HSE06-D3(BJ)//r2SCAN+rVV10 run on amorphous SiO2 with 4.1 OH per nm², reaction O-H* + Mo(cht)(CO)3 → O-Mo(CO)3(cht·H)* (Mo(cht)(CO)3 = tricarbonyl(cycloheptatriene)molybdenum) at a full inhibitor layer of (dimethylamino)trimethylsilane (bound by SiMe3(NMe2) + H* → SiC3H9* + C2H7N; 2.8 per nm²), less one molecule per cell,, 1.45 nm² cell (remark: not checked against measurements; one patch of a glass that a learned potential made; the slab has a lower form) finished: energy of the adsorbed products relative to the separated reactants = -0.10 eV
RPBE//rev-vdW-DF2 run on adsorbed Si₃H₈ on Si-terminated C54-TiSi₂(111) (remark: the same calculation in rev-vdW-DF2 missed its lab check; some starts fell apart, so it may be short-lived) finished: energy of adsorption (negative = exothermic) = 0.42 eV, reaction energy of formation from gaseous SiH₄ and gaseous H₂ = 0.63 eV